Simulation summary

According to PET-OMat-S (machine-learned potential), hexagonal HfCu<sub>2</sub> (space group P6/mmm, #191) (biaxially strained by +0.75% in the (0001) plane) has a V/N of 15.1 Å³/atom.